{"formula": "CuAu-I ordered In0.5Ga0.5As", "case": "Ti dopant on a Ga site (Ti_Ga), ordered alloy, lowest-energy configuration for each charge state", "xc": "r²SCAN", "remark": "one charge would lose its carrier to a band; not checked against measurements", "E(0/+) - E_VBM [eV]": 0.31, "pressure coefficient of ε(+1/0) − EV [meV/GPa]": -2, "pressure coefficient of the depth of the (+1/0) charge transition level below the conduction band edge [meV/GPa]": 98}
{"formula": "monoclinic ZrO2", "sg": "P21/c", "case": "Os dopant on a Zr site (Os_Zr), spin magnetic moments of 2 and 3 μB in charge states +2 and +1, respectively", "xc": "r²SCAN", "remark": "this method missed its lab check", "E(+/2+) - E_VBM [eV]": 0.94, "E_CBM - E(+/2+) [eV]": 3.21}